DFT results

Within r²SCAN+rVV10, Hf substituting for Ti in MoSi2-type Ti2Pd (space group I4/mmm) (1 in 18) is found to have a density of states within about 0.4 eV of the Fermi level of 0.679 states/eV per atom.